First-principles data

HISS run on CoMo4P (I422, #97), in the Ta4CoP lattice finished: computed electronic band gap = 0.00 eV
PET-MAD-S 1.6 (machine-learned potential) run on AuGaS2 (I-42d) finished: volume per atom = 21.1 Å3/atom